First-principles data

BeSnAsP(1 0 -1) surface (Cc, monoclinic)
functional: r2SCAN meta-GGA
surface energy: 0.95 J/m²